GGA-PBEsol gives tetragonal ZrTaGa$_{4}$Al$_{6}$ (I$\bar{4}$2m) (remark: doubtful) an energy of mixing from TaGa2Al3 and ZrGa2Al3 in the P-4m2 structure of 4.379 meV/atom.